Simulation summary

surface reaction MoO$_2$(C$_2$H$_5$)Br(ads) + H(ads) → MoO$_2$Br(ads) + C$_2$H$_6$(ads) on Mo(110) | harmonic transition-state theory on RPBE//rev-vdW-DF2 (remark: the saddle is only one stage's, and another may be higher; DFT didn't follow the whole path) | log10 of the forward rate coefficient in s⁻¹ per surface site at 200 °C, for unit coverages of the reactants -1.4 | log10 of the forward rate coefficient in s⁻¹ per surface site at 300 °C, for unit coverages of the reactants 1.2 | log10 of the forward rate coefficient in s⁻¹ per surface site at 400 °C, for unit coverages of the reactants 3.0 | log10(k$_{rev}$/s⁻¹) at 300 °C, per site at unit coverages 0.4
reaction Ru(dmbd)(CO)2* → Ru(CO)2* + dmbd* on Al-terminated RuAl(100), dmbd: 2,3-dimethylbutadiene | harmonic transition-state theory on RPBE//rev-vdW-DF2 (remark: the saddle is mainly another motion than the bond's breaking) | base-10 logarithm of the forward reaction rate constant in s⁻¹ at 200 °C 4.9 | base-10 logarithm of the forward reaction rate constant in s⁻¹ at 300 °C 6.2 | base-10 logarithm of the forward reaction rate constant in s⁻¹ at 400 °C 7.2 | log10(k$_{rev}$/s⁻¹) at 300 °C, per site at unit coverages -2.5
the reaction CH2C* → CH2* + C* on Si-terminated MnP-type RhSi(011) (axes b < a < c) | harmonic transition-state theory on optB88-vdW//rev-vdW-DF2 (remark: the same calculation in rev-vdW-DF2 missed its lab check on barriers) | base-10 logarithm of the forward reaction rate constant in s⁻¹ at 200 °C -8.1 | base-10 logarithm of the forward reaction rate constant in s⁻¹ at 300 °C -4.3 | base-10 logarithm of the forward reaction rate constant in s⁻¹ at 400 °C -1.7 | log10(k$_{rev}$/s⁻¹) at 300 °C, per site at unit coverages 3.6
Mo(OH)Cl$_2$* → MoCl$_2$* + OH* on the Mo/N-terminated β-Mo$_2$N(001) surface | harmonic transition-state theory on rev-vdW-DF2 (remark: this method missed its lab check on barriers) | base-10 logarithm of the forward reaction rate constant in s⁻¹ at 200 °C 6.7 | base-10 logarithm of the forward reaction rate constant in s⁻¹ at 300 °C 7.8 | base-10 logarithm of the forward reaction rate constant in s⁻¹ at 400 °C 8.6 | log10(k$_{rev}$/s⁻¹) at 300 °C, per site at unit coverages 9.6
splitting of chemisorbed W(OH)Cl$_4$ into adsorbed WOCl$_4$ and a hydrogen adatom on Si-terminated WSi$_2$(112) with the tetragonal structure | harmonic transition-state theory on RPBE//rev-vdW-DF2 (remark: the surface itself rearranges; only an estimate, as no saddle converged) | base-10 logarithm of the forward reaction rate constant in s⁻¹ at 200 °C 6.8 | base-10 logarithm of the forward reaction rate constant in s⁻¹ at 300 °C 7.9 | base-10 logarithm of the forward reaction rate constant in s⁻¹ at 400 °C 8.7
NH$_2$* + O* → NH* + OH* on Al-terminated Al$_3$Ta(110) | harmonic transition-state theory on rev-vdW-DF2 (remark: this method missed its lab check on barriers) | log10 of the forward rate coefficient in s⁻¹ per surface site at 200 °C, for unit coverages of the reactants 2.9 | log10 of the forward rate coefficient in s⁻¹ per surface site at 300 °C, for unit coverages of the reactants 4.6 | log10 of the forward rate coefficient in s⁻¹ per surface site at 400 °C, for unit coverages of the reactants 5.8 | log10(k$_{rev}$/s⁻¹) at 300 °C, per site at unit coverages 7.7
the reaction Co(CH3N(CH3)CH2CHN(CH3)CH3)* → Co* + CH3N(CH3)CH2CHN(CH3)CH3* on Co(0001) | harmonic transition-state theory on r2SCAN+rVV10//rev-vdW-DF2 (remark: the same calculation in rev-vdW-DF2 missed its lab check on barriers) | base-10 logarithm of the forward reaction rate constant in s⁻¹ at 200 °C 3.2 | base-10 logarithm of the forward reaction rate constant in s⁻¹ at 300 °C 4.9 | base-10 logarithm of the forward reaction rate constant in s⁻¹ at 400 °C 6.1 | log10(k$_{rev}$/s⁻¹) at 300 °C, per site at unit coverages 5.4
SiH(CH$_3$)$_3$* dissociation into SiH(CH$_3$)$_2$* and CH$_3$* on Si-precovered Ru(0001) (11.8 Si/nm²), simulation cell of 1.02 nm² in the surface plane | harmonic transition-state theory on optB88-vdW//rev-vdW-DF2 (remark: the same calculation in rev-vdW-DF2 missed its lab check on clean surfaces' barriers; the surface itself rearranges; the layer rearranges into a lower form than its reference; the barrier may be too high, as the path starts above the reactants' lowest state; counts from the reactant's rearranged layer; the top may be too high, as its layer is in a higher form than the reactant's; may be too fast, as any rise to the separated fragments isn't counted) | base-10 logarithm of the forward reaction rate constant in s⁻¹ at 200 °C -4.4 | base-10 logarithm of the forward reaction rate constant in s⁻¹ at 300 °C -1.7 | base-10 logarithm of the forward reaction rate constant in s⁻¹ at 400 °C 0.3
the reaction CO* → C* + O* on Rh(111) precovered with 9.9 CO per nm², 1.01 nm² cell | harmonic transition-state theory on optB88-vdW//rev-vdW-DF2 (remark: the same calculation in rev-vdW-DF2 missed its lab check on clean surfaces' barriers) | base-10 logarithm of the forward reaction rate constant in s⁻¹ at 200 °C -24.5 | base-10 logarithm of the forward reaction rate constant in s⁻¹ at 300 °C -18.0 | base-10 logarithm of the forward reaction rate constant in s⁻¹ at 400 °C -13.5 | log10(k$_{rev}$/s⁻¹) at 300 °C, per site at unit coverages -2.6 | log₁₀ of the reaction probability per gas-surface collision at 300 °C, without blocking by the layer -21.7
cyclo[CH(SiCl$_3$)CHCHCHCH](a) → cyclo[CH(SiCl$_2$)CHCHCHCH](a) + Cl(a) step on a NbSi$_2$(10$\bar{1}$2) slab with Si termination | harmonic transition-state theory on r2SCAN+rVV10//rev-vdW-DF2 (remark: the same calculation in rev-vdW-DF2 missed its lab check on barriers; the surface itself rearranges) | base-10 logarithm of the forward reaction rate constant in s⁻¹ at 200 °C -0.7 | base-10 logarithm of the forward reaction rate constant in s⁻¹ at 300 °C 1.8 | base-10 logarithm of the forward reaction rate constant in s⁻¹ at 400 °C 3.5 | log10(k$_{rev}$/s⁻¹) at 300 °C, per site at unit coverages -5.4 | common logarithm of the reaction probability per molecule striking the surface from the gas at 300 °C -4.2
SiCl$_3$(a) → SiCl$_2$(a) + Cl(a) on the Si-terminated (111) face of TiSi$_2$, Strukturbericht C54 | harmonic transition-state theory on optB88-vdW//rev-vdW-DF2 (remark: the same calculation in rev-vdW-DF2 missed its lab check on barriers) | base-10 logarithm of the forward reaction rate constant in s⁻¹ at 200 °C 10.6 | base-10 logarithm of the forward reaction rate constant in s⁻¹ at 300 °C 10.9 | base-10 logarithm of the forward reaction rate constant in s⁻¹ at 400 °C 11.2 | log10(k$_{rev}$/s⁻¹) at 300 °C, per site at unit coverages 11.8
the reaction Al(CH3)2ClI* → Al(CH3)2Cl* + I* on Al-terminated θ-CuAl2(001) | harmonic transition-state theory on r2SCAN+rVV10//rev-vdW-DF2 (remark: the same calculation in rev-vdW-DF2 missed its lab check on barriers; the saddle has no imaginary mode on a rigid slab) | base-10 logarithm of the forward reaction rate constant in s⁻¹ at 200 °C 12.0 | base-10 logarithm of the forward reaction rate constant in s⁻¹ at 300 °C 11.9 | base-10 logarithm of the forward reaction rate constant in s⁻¹ at 400 °C 11.9 | log10(k$_{rev}$/s⁻¹) at 300 °C, per site at unit coverages 9.1
the reaction CCCCC* → CCCC* + C* on Ir(111) | harmonic transition-state theory on rev-vdW-DF2 (remark: this method missed its lab check on barriers) | base-10 logarithm of the forward reaction rate constant in s⁻¹ at 200 °C -0.7 | base-10 logarithm of the forward reaction rate constant in s⁻¹ at 300 °C 1.6 | base-10 logarithm of the forward reaction rate constant in s⁻¹ at 400 °C 3.2 | log10(k$_{rev}$/s⁻¹) at 300 °C, per site at unit coverages 1.2
bond-breaking step that turns adsorbed CH$_3$N(C)CH$_2$CH$_2$N(CH$_2$)CH$_3$ into adsorbed CH$_3$N(C)CH$_2$CH$_2$N(CH)CH$_3$ plus hydrogen adatom on Al/Ni-terminated NiAl(110) | harmonic transition-state theory on RPBE//rev-vdW-DF2 | base-10 logarithm of the forward reaction rate constant in s⁻¹ at 200 °C 4.3 | base-10 logarithm of the forward reaction rate constant in s⁻¹ at 300 °C 5.8 | base-10 logarithm of the forward reaction rate constant in s⁻¹ at 400 °C 6.8 | log10(k$_{rev}$/s⁻¹) at 300 °C, per site at unit coverages 7.5
reaction SiHF$_2$* → SiF$_2$* + H* on Ru/Si-terminated CsCl-type RuSi(110) | harmonic transition-state theory on optB88-vdW//rev-vdW-DF2 (remark: the same calculation in rev-vdW-DF2 missed its lab check on barriers) | base-10 logarithm of the forward reaction rate constant in s⁻¹ at 200 °C 8.9 | base-10 logarithm of the forward reaction rate constant in s⁻¹ at 300 °C 9.7 | base-10 logarithm of the forward reaction rate constant in s⁻¹ at 400 °C 10.4 | log10(k$_{rev}$/s⁻¹) at 300 °C, per site at unit coverages 10.5
elementary step MoF$_6$* + H* → MoF$_5$* + HF* on hexagonal MoSi$_2$(10$\bar{1}$1) with Si termination | harmonic transition-state theory on optB88-vdW//rev-vdW-DF2 (remark: the same calculation in rev-vdW-DF2 missed its lab check on barriers; the surface itself rearranges; only an estimate, as no saddle converged) | log10 of the forward rate coefficient in s⁻¹ per surface site at 200 °C, for unit coverages of the reactants -3.0 | log10 of the forward rate coefficient in s⁻¹ per surface site at 300 °C, for unit coverages of the reactants -0.1 | log10 of the forward rate coefficient in s⁻¹ per surface site at 400 °C, for unit coverages of the reactants 1.9 | log10(k$_{rev}$/s⁻¹) at 300 °C, per site at unit coverages 6.2
surface decomposition of CH$_3$O* to CH$_3$* + O* on the Al termination of Al$_3$Ti(110) | harmonic transition-state theory on r2SCAN+rVV10//rev-vdW-DF2 (remark: the same calculation in rev-vdW-DF2 missed its lab check on barriers; may include the slab's own magnetism) | base-10 logarithm of the forward reaction rate constant in s⁻¹ at 200 °C 5.0 | base-10 logarithm of the forward reaction rate constant in s⁻¹ at 300 °C 6.5 | base-10 logarithm of the forward reaction rate constant in s⁻¹ at 400 °C 7.7 | log10(k$_{rev}$/s⁻¹) at 300 °C, per site at unit coverages -4.2
bond-breaking step that turns adsorbed C$_2$H$_5$ into adsorbed C$_2$H$_4$ plus hydrogen adatom on Al/Ir-terminated IrAl(110) | harmonic transition-state theory on optB88-vdW//rev-vdW-DF2 (remark: the same calculation in rev-vdW-DF2 missed its lab check on barriers) | base-10 logarithm of the forward reaction rate constant in s⁻¹ at 200 °C 6.1 | base-10 logarithm of the forward reaction rate constant in s⁻¹ at 300 °C 7.2 | base-10 logarithm of the forward reaction rate constant in s⁻¹ at 400 °C 7.9 | log10(k$_{rev}$/s⁻¹) at 300 °C, per site at unit coverages 1.9
the reaction WH2Cp2* → WHCp2* + H* on W(110) | harmonic transition-state theory on optB88-vdW//rev-vdW-DF2 (remark: the same calculation in rev-vdW-DF2 missed its lab check on barriers; the barrier may be far too high, as the path may not begin at the reactant's lowest pose; it probably has a faster way to split) | base-10 logarithm of the forward reaction rate constant in s⁻¹ at 200 °C 7.9 | base-10 logarithm of the forward reaction rate constant in s⁻¹ at 300 °C 8.9 | base-10 logarithm of the forward reaction rate constant in s⁻¹ at 400 °C 9.6 | log10(k$_{rev}$/s⁻¹) at 300 °C, per site at unit coverages 7.2 | common logarithm of the reaction probability per molecule striking the surface from the gas at 300 °C 0.0
surface decomposition of CH$_2$C* to CHC* + H* on the Si termination of TaSi$_2$(10$\bar{1}$2) | harmonic transition-state theory on optB88-vdW//rev-vdW-DF2 (remark: the same calculation in rev-vdW-DF2 missed its lab check on barriers; the surface itself rearranges) | base-10 logarithm of the forward reaction rate constant in s⁻¹ at 200 °C 3.1 | base-10 logarithm of the forward reaction rate constant in s⁻¹ at 300 °C 4.9 | base-10 logarithm of the forward reaction rate constant in s⁻¹ at 400 °C 6.2 | log10(k$_{rev}$/s⁻¹) at 300 °C, per site at unit coverages 4.2
the reaction cyclo[C(CCH2)CCCHCH]* → CH2CC(C)CHCHC* on Ni/Si-terminated NiSi(111) | harmonic transition-state theory on RPBE//rev-vdW-DF2 (remark: the surface itself rearranges; the barrier may be too low, as DFT didn't follow the whole path; a much lower path may exist) | base-10 logarithm of the forward reaction rate constant in s⁻¹ at 200 °C -10.3 | base-10 logarithm of the forward reaction rate constant in s⁻¹ at 300 °C -6.3 | base-10 logarithm of the forward reaction rate constant in s⁻¹ at 400 °C -3.5 | 300 °C reverse rate constant, log10(k/s⁻¹) 4.1
the reaction OH* → H* + O* on Si-terminated Mo5Si3(110) | harmonic transition-state theory on r2SCAN+rVV10//rev-vdW-DF2 (remark: the same calculation in rev-vdW-DF2 missed its lab check on barriers) | base-10 logarithm of the forward reaction rate constant in s⁻¹ at 200 °C 3.3 | base-10 logarithm of the forward reaction rate constant in s⁻¹ at 300 °C 5.0 | base-10 logarithm of the forward reaction rate constant in s⁻¹ at 400 °C 6.1 | log10(k$_{rev}$/s⁻¹) at 300 °C, per site at unit coverages -2.3
SiCl(CH$_3$)$_2$* dissociation to Si(CH$_3$)$_2$* + Cl* at the (111) surface of nickel | harmonic transition-state theory on rev-vdW-DF2 (remark: this method missed its lab check on barriers) | base-10 logarithm of the forward reaction rate constant in s⁻¹ at 200 °C 12.2 | base-10 logarithm of the forward reaction rate constant in s⁻¹ at 300 °C 12.2 | base-10 logarithm of the forward reaction rate constant in s⁻¹ at 400 °C 12.3 | log10(k$_{rev}$/s⁻¹) at 300 °C, per site at unit coverages 8.3
reaction Al(MeCp)(CH3)2* → Al(CH3)2* + (MeCp)* on Al/Sc-terminated Al3Sc(111) | harmonic transition-state theory on optB88-vdW//rev-vdW-DF2 (remark: the same calculation in rev-vdW-DF2 missed its lab check on barriers) | base-10 logarithm of the forward reaction rate constant in s⁻¹ at 200 °C 11.9 | base-10 logarithm of the forward reaction rate constant in s⁻¹ at 300 °C 12.1 | base-10 logarithm of the forward reaction rate constant in s⁻¹ at 400 °C 12.2 | log10(k$_{rev}$/s⁻¹) at 300 °C, per site at unit coverages 4.6 | common logarithm of the reaction probability per molecule striking the surface from the gas at 300 °C 0.0
the reaction CH3CH* → CH2CH* + H* on Cu(111) | harmonic transition-state theory on RPBE//rev-vdW-DF2 | base-10 logarithm of the forward reaction rate constant in s⁻¹ at 200 °C 3.2 | base-10 logarithm of the forward reaction rate constant in s⁻¹ at 300 °C 4.9 | base-10 logarithm of the forward reaction rate constant in s⁻¹ at 400 °C 6.0 | log10(k$_{rev}$/s⁻¹) at 300 °C, per site at unit coverages 6.7
Ta(NH$_3$)Cl$_2$* → Ta(NH$_2$)Cl$_2$* + H* on the N-terminated ε-TaN(10$\bar{1}$1) surface | harmonic transition-state theory on optB88-vdW//rev-vdW-DF2 (remark: the same calculation in rev-vdW-DF2 missed its lab check on barriers) | base-10 logarithm of the forward reaction rate constant in s⁻¹ at 200 °C 6.1 | base-10 logarithm of the forward reaction rate constant in s⁻¹ at 300 °C 7.2 | base-10 logarithm of the forward reaction rate constant in s⁻¹ at 400 °C 7.9 | log10(k$_{rev}$/s⁻¹) at 300 °C, per site at unit coverages -5.4
surface decomposition of MoOBr$_3$* to MoBr$_3$* + O* on the Si termination of Mo$_3$Si(110) | harmonic transition-state theory on optB88-vdW//rev-vdW-DF2 (remark: the same calculation in rev-vdW-DF2 missed its lab check on barriers) | base-10 logarithm of the forward reaction rate constant in s⁻¹ at 200 °C 4.5 | base-10 logarithm of the forward reaction rate constant in s⁻¹ at 300 °C 6.1 | base-10 logarithm of the forward reaction rate constant in s⁻¹ at 400 °C 7.2 | log10(k$_{rev}$/s⁻¹) at 300 °C, per site at unit coverages 4.4
surface decomposition of CHOH* to COH* + H* on the Si termination of CoSi$_2$(111) | harmonic transition-state theory on RPBE//rev-vdW-DF2 | base-10 logarithm of the forward reaction rate constant in s⁻¹ at 200 °C 1.2 | base-10 logarithm of the forward reaction rate constant in s⁻¹ at 300 °C 3.2 | base-10 logarithm of the forward reaction rate constant in s⁻¹ at 400 °C 4.7 | log10(k$_{rev}$/s⁻¹) at 300 °C, per site at unit coverages 5.2
bond-breaking step that turns adsorbed CH$_3$NCH into adsorbed CH$_3$NC plus hydrogen adatom on Co/Si-terminated CoSi(100) | harmonic transition-state theory on rev-vdW-DF2 (remark: this method missed its lab check on barriers) | base-10 logarithm of the forward reaction rate constant in s⁻¹ at 200 °C 5.6 | base-10 logarithm of the forward reaction rate constant in s⁻¹ at 300 °C 7.2 | base-10 logarithm of the forward reaction rate constant in s⁻¹ at 400 °C 8.4 | log10(k$_{rev}$/s⁻¹) at 300 °C, per site at unit coverages 7.0
Al(C$_2$H$_5$)$_2$Br* ⟶ Al(C$_2$H$_5$)$_2$* + Br* at the Al-terminated (110) facet of γ-phase TiAl | harmonic transition-state theory on r2SCAN+rVV10//rev-vdW-DF2 (remark: the same calculation in rev-vdW-DF2 missed its lab check on barriers; the slab's lower magnetic state isn't used; a reactant or product has no intact minimum; further bonds break past the saddle) | base-10 logarithm of the forward reaction rate constant in s⁻¹ at 200 °C 11.0 | base-10 logarithm of the forward reaction rate constant in s⁻¹ at 300 °C 11.3 | base-10 logarithm of the forward reaction rate constant in s⁻¹ at 400 °C 11.5 | common logarithm of the reaction probability per molecule striking the surface from the gas at 300 °C 0.0
reaction Ti(cyclo[CCHCHCHCH])* → Ti* + cyclo[CCHCHCHCH]* on Si-terminated TiSi(210) (axes b < c < a) | harmonic transition-state theory on rev-vdW-DF2 (remark: this method missed its lab check on barriers) | base-10 logarithm of the forward reaction rate constant in s⁻¹ at 200 °C -5.1 | base-10 logarithm of the forward reaction rate constant in s⁻¹ at 300 °C -2.0 | base-10 logarithm of the forward reaction rate constant in s⁻¹ at 400 °C 0.2 | log10(k$_{rev}$/s⁻¹) at 300 °C, per site at unit coverages 9.4
bond-breaking step that turns adsorbed CoI$_2$ into adsorbed CoI plus iodine adatom on Al/Co-terminated CoAl(110) | harmonic transition-state theory on r2SCAN+rVV10//rev-vdW-DF2 (remark: the same calculation in rev-vdW-DF2 missed its lab check on barriers; the energy of spin polarization is rev-vdW-DF2's; may be too high, as its change with spin is borrowed; the slab's lower magnetic state isn't used) | base-10 logarithm of the forward reaction rate constant in s⁻¹ at 200 °C 7.6 | base-10 logarithm of the forward reaction rate constant in s⁻¹ at 300 °C 8.4 | base-10 logarithm of the forward reaction rate constant in s⁻¹ at 400 °C 9.1